Calculated properties

crystal & system & functional & remark & chemical shift of the O K absorption edge onset vs. the same atom with the defect absent [eV] & defect-induced shift of the same atom's O K-edge absorption centroid [eV] \\
\hline
amorphous In-Zn-O with In:Zn = 1:2 & O atom (of a hydroxyl; neighbours Zn at 1.88 Å (which has 4 O), In at 2.13 Å (5 O); H at 1.016 Å; 1.02 Å from the defect) at interstitial H (charge +1; as a hydroxyl; nearest metals Zn at 2.3 Å, In at 2.7 Å, Zn at 2.8 Å, In at 2.9 Å and Zn at 3.0 Å) & LAK with a full core hole on r2SCAN geometries & such values missed their lab check; a learned potential made the glass; includes a lasting rearrangement of the glass & 1.22 & 0.79 \\
amorphous In-Ga-O with In:Ga = 2:1 & O atom (of a hydroxyl; neighbours In at 2.13 Å (which has 5 O), In at 2.14 Å (6 O); H at 0.977 Å; 0.98 Å from the defect) at interstitial H (charge +1; as a hydroxyl; nearest metals In at 2.6 Å, In at 2.8 Å, In at 2.8 Å, Ga at 3.3 Å and In at 3.6 Å) & LAK with a full core hole on r2SCAN geometries & such values missed their lab check; a learned potential made the glass & 1.42 & 0.95 \\
amorphous In-Ga-Zn-O (In:Ga:Zn = 3:1:2) & O atom (neighbours Zn at 2.02 Å (which has 4 O), Zn at 2.02 Å (4 O), In at 2.08 Å (5 O), In at 2.10 Å (5 O); 2.67 Å from the defect) at an O vacancy (charge +2; the missing O was bonded to 4 In; nearest metals In at 2.0 Å, In at 2.3 Å, In at 2.4 Å, In at 2.4 Å and Ga at 3.3 Å) & LAK with a full core hole on r2SCAN geometries & such values missed their lab check; a learned potential made the glass; includes a lasting rearrangement of the glass & -1.57 & 0.17 \\
amorphous In-Ga-O with In:Ga = 1:5 & O atom (neighbours Ga at 1.90 Å (which has 4 O), Ga at 1.98 Å (4 O), Ga at 2.01 Å (4 O); 1.87 Å from the defect) at an O vacancy (charge +2; the missing O was bonded to 3 Ga; nearest metals Ga at 1.8 Å, Ga at 1.9 Å, Ga at 3.3 Å, Ga at 3.5 Å and Ga at 3.6 Å) & r2SCAN with a full core hole & such values missed their lab check; a learned potential made the glass; includes a lasting rearrangement of the glass & 0.49 & -0.26 \\
amorphous In-Zn oxide (In:Zn = 2:1) & O atom (of a hydroxyl; neighbours In at 2.17 Å (which has 5 O), In at 2.19 Å (6 O); H at 0.991 Å; 0.99 Å from the defect) at interstitial H (charge +1; as a hydroxyl; nearest metals In at 2.4 Å, In at 2.7 Å, In at 2.8 Å, In at 2.9 Å and In at 3.3 Å) & r2SCAN with a full core hole & such values missed their lab check; a learned potential made the glass & 1.60 & 0.95 \\
amorphous In-Ga oxide (In:Ga = 1:1) & O atom (neighbours Ga at 2.01 Å (which has 5 O), In at 2.12 Å (5 O), In at 2.16 Å (5 O), In at 2.32 Å (5 O); 2.4 Å from the defect) at an O vacancy (charge +2; the missing O was bonded to 1 In and 2 Ga; nearest metals Ga at 1.9 Å, Ga at 2.1 Å, In at 2.4 Å, In at 3.4 Å and In at 3.6 Å) & LAK with a full core hole on r2SCAN geometries & such values missed their lab check; a learned potential made the glass & 0.66 & -0.17 \\
amorphous In-Ga-Zn-O (In:Ga:Zn = 5:1:6) & O atom (neighbours Ga at 2.07 Å (which has 4 O), In at 2.16 Å (4 O), In at 2.18 Å (5 O), Zn at 2.18 Å (5 O); 2.15 Å from the defect) at an O vacancy (charge 0; the missing O was bonded to 2 In and 1 Ga; nearest metals In at 1.6 Å, Ga at 1.7 Å, In at 2.4 Å, Zn at 3.3 Å and In at 3.6 Å) & LAK with a full core hole on r2SCAN geometries & such values missed their lab check; a learned potential made the glass; it may ionize in a larger cell & -0.20 & -0.43 \\
amorphous In-Ga-Zn-O (In:Ga:Zn = 2:1:3) & O atom (of a hydroxyl; neighbours Zn at 2.03 Å (which has 4 O), In at 2.16 Å (5 O), In at 2.41 Å (6 O); H at 1.019 Å; 1.02 Å from the defect) at interstitial H (charge +1; as a hydroxyl; nearest metals Zn at 2.4 Å, Zn at 2.4 Å, In at 2.7 Å, In at 2.8 Å and In at 2.8 Å) & LAK with a full core hole on r2SCAN geometries & such values missed their lab check; a learned potential made the glass & 1.70 & 1.43 \\
amorphous InGaZnO4 of low density (5.24 g/cm³) & O atom (of a hydroxyl; neighbours Zn at 2.00 Å (which has 4 O), Zn at 2.06 Å (4 O), Zn at 2.11 Å (4 O); H at 0.987 Å; 0.99 Å from the defect) at interstitial H (charge +1; as a hydroxyl; nearest metals Zn at 2.4 Å, Zn at 2.4 Å, Zn at 2.7 Å, In at 2.8 Å and Ga at 2.9 Å) & LAK with a full core hole on r2SCAN geometries & such values missed their lab check; a learned potential made the glass; includes a lasting rearrangement of the glass & 1.91 & 1.03 \\
amorphous In-Ga-Zn-O (In:Ga:Zn = 1:4:1) & O atom (neighbours Ga at 1.80 Å (which has 3 O), Ga at 1.95 Å (5 O), Zn at 1.95 Å (4 O); 2.7 Å from the defect) at an O vacancy (charge +2; the missing O was bonded to 1 In, 1 Ga and 1 Zn; nearest metals Ga at 2.4 Å, Zn at 2.6 Å, In at 2.6 Å, Ga at 2.8 Å and Ga at 2.9 Å) & r2SCAN with half a core hole & such values missed their lab check; a learned potential made the glass & -1.10 & -0.22 \\
amorphous In-Zn-O with In:Zn = 1:3 & O atom (neighbours Zn at 1.89 Å (which has 3 O), Zn at 1.95 Å (4 O), Zn at 1.97 Å (5 O), In at 2.14 Å (5 O); 2.17 Å from the defect) at an O vacancy (charge 0; the missing O was bonded to 1 In and 3 Zn; nearest metals In at 1.7 Å, Zn at 1.8 Å, Zn at 2.1 Å, Zn at 2.5 Å and In at 3.3 Å) & r2SCAN with a full core hole & such values missed their lab check; a learned potential made the glass; it may ionize in a larger cell & 0.19 & 0.13 \\
amorphous Ga-Zn oxide (Ga:Zn = 5:1) & O atom (neighbours Ga at 1.84 Å (which has 4 O), Ga at 2.01 Å (4 O), Zn at 2.05 Å (5 O), Ga at 2.23 Å (5 O); 2.58 Å from the defect) at an O vacancy (charge +2; the missing O was bonded to 3 Ga; nearest metals Ga at 2.1 Å, Ga at 2.6 Å, Ga at 2.7 Å, Ga at 2.9 Å and Ga at 3.8 Å) & LAK with a full core hole on r2SCAN geometries & such values missed their lab check; a learned potential made the glass; includes a lasting rearrangement of the glass & -0.67 & -0.41 \\
amorphous In-Zn-O with In:Zn = 5:1 & O atom (neighbours In at 2.17 Å (which has 5 O), In at 2.20 Å (5 O), In at 2.29 Å (5 O), In at 2.45 Å (5 O); 2.4 Å from the defect) at an O vacancy (charge +2; the missing O was bonded to 3 In; nearest metals In at 2.5 Å, In at 2.6 Å, In at 2.6 Å, In at 3.4 Å and In at 3.4 Å) & r2SCAN with half a core hole & such values missed their lab check; a learned potential made the glass & 0.03 & -0.27 \\
amorphous In-Zn-O with In:Zn = 1:1 & O atom (neighbours Zn at 2.02 Å (which has 4 O), In at 2.12 Å (5 O), In at 2.16 Å (5 O), Zn at 2.26 Å (4 O); 1.61 Å from the defect) at an O vacancy (charge +2; the missing O was bonded to 2 In and 2 Zn; nearest metals Zn at 2.1 Å, Zn at 2.2 Å, In at 2.3 Å, In at 2.8 Å and In at 3.3 Å) & r2SCAN with half a core hole & such values missed their lab check; a learned potential made the glass & 0.02 & -0.37 \\
amorphous In2O3 & O atom (neighbours In at 2.10 Å (which has 4 O), In at 2.17 Å (5 O), In at 2.24 Å (6 O), In at 2.41 Å (5 O); 2.57 Å from the defect) at an O vacancy (charge +2; the missing O was bonded to 3 In; nearest metals In at 2.2 Å, In at 2.4 Å, In at 2.6 Å, In at 3.0 Å and In at 3.4 Å) & r2SCAN with half a core hole & such values missed their lab check; a learned potential made the glass & -0.13 & -0.04 \\
amorphous In-Ga-Zn-O (In:Ga:Zn = 1:3:2) & O atom (of a hydroxyl; neighbours Ga at 2.01 Å (which has 5 O), Zn at 2.14 Å (4 O), In at 2.33 Å (6 O); H at 0.985 Å; 0.98 Å from the defect) at interstitial H (charge +1; as a hydroxyl; nearest metals Ga at 2.5 Å, Zn at 2.7 Å, In at 2.8 Å, Ga at 3.4 Å and Ga at 3.4 Å) & r2SCAN with half a core hole & such values missed their lab check; a learned potential made the glass & 1.67 & 0.95 \\